InGaZnO4 (amorphous, low density, 5.53 g/cm³), O atom (bonded to 1 In, 1 Ga and 1 Zn at 1.82 to 2.05 Å), pristine structure from quench run 4 | r2SCAN with semicore states (remark: such values missed their lab check; a learned potential made the glass) | oxygen-17 quadrupolar coupling C_Q 3.96 MHz